Simulation summary

| Formula | System | Functional | Remark | Molecular ΔE<sub>ads</sub> (negative for binding) [eV] |
|---|---|---|---|---|
| Cu(111) (clean surface) | tris(tert-butoxy)(hydroxy)silane adsorbed on a full inhibitor layer of butanethiol (bound by BuSH → C4H9S* + ½ H2; 6.1 per nm²), surface cell area 1.48 nm² | rev-vdW-DF2//r²SCAN+rVV10 | not checked against measurements | -0.52 |